## Li2BaO2 (space group I4/mcm), (101) surface
r2SCAN results
E_surf: 0.61 J/m^2

## Hf₂Al₂Ba₄O₁₁ (space group Cm, monoclinic)
r2SCAN results
theoretical band gap E_g: 4.33 eV

## Si: silicon with 2 P added and 1 Si removed, structure a78e8b
r2SCAN results
net change in energy since the start: -0.53 eV

## BPSe₄ (space group I4̄, tetragonal)
r2SCAN+rVV10 results
atomic volume: 22.5 Å3/atom

## cubic perovskite PaRbO₃
r2SCAN results
atomic volume: 16.8 Å3/atom

## Rh₃Y₂Ge (011̄2) surface (space group R3̄m, rhombohedral)
r2SCAN+rVV10 results
E_surf: 1.82 J/m^2

## Li₄NaCl₅ (space group R3̄m, rhombohedral)
r2SCAN results
self-trapped hole (STH) binding energy: 1.12 eV
hole polaron level above the VBM: 3.67 eV

## zeolitic SiO₂ (IZA code STF) under 0.7 bar at 310 K, pure Xe
VASP (rev-vdW-DF2) results
Q_st: 26.5 kJ/mol
diffusion barrier height: 1.42 RT